Simulation summary

r²SCAN predicts that U2Be (space group P6/mmm) has a bulk modulus K of 177 GPa.

GGA-PBE predicts that TiTaN2 (space group P6_3/mmc) has a bulk modulus K of 304 GPa.

r2SCAN+rVV10 gives TlMn3AlO8 (space group Cm) a bulk modulus K of 176 GPa.

GGA-PBE predicts that TbMgCu (space group P-62m) has a bulk modulus K of 59 GPa.

r²SCAN predicts that LaNiP (space group P-6m2) has a bulk modulus K of 112 GPa.

r²SCAN predicts that Sc2CrBe3 (space group P6_3/mmc) has a bulk modulus K of 85 GPa.

r²SCAN gives TiNbS2 (space group P-6m2) a bulk modulus K of 169 GPa.

r²SCAN predicts that Y2AsO2 (space group P-3m1) has a bulk modulus K of 112 GPa.

r²SCAN predicts that Gd2Ir5SnB2 (space group P4/mbm) has a bulk modulus K of 210 GPa.

r2SCAN+rVV10 predicts that Ag2ZnSe2 (space group P2_1) has a bulk modulus K of 63 GPa.

r2SCAN+rVV10 predicts that RbBe2CN3 (space group Cmcm) has a bulk modulus K of 78 GPa.

r²SCAN predicts that monoclinic Cu2SiS3 (space group Cc) (without spin polarization) has a bulk modulus K of 89 GPa.